Calculated properties

When CaF2-type CoSi2 (ε_biax = +2.4% in the (001) plane) is calculated with DFT (PBEsol), the mean density of states in a window of roughly ±0.2 eV centred on E_F is 0.355 states/eV per atom, the mean magnitude of the group velocity on the Fermi surface is 7.148 10⁵ m/s, the strain-induced change in total energy is 9.663 meV/atom and the mean in-plane stress (negative in compression) is 5.317 GPa.